Computed values

crystal & system & method & remark & IAO partial charge on Si in the ground state [e] \\
\hline
SiO2 on Si(001) under 1.5% biaxial tension & Si atom (bonded to 1 O at 1.66 Å and 2 Si at 2.38 Å; 1.5 Å from the defect's centre; 0.9 Å into the Si from the interface) at an O vacancy (charge 0; 0.3 Å into the Si from the interface) in a stack & DFT-HSE06 & one small model of the interface & 0.56 \\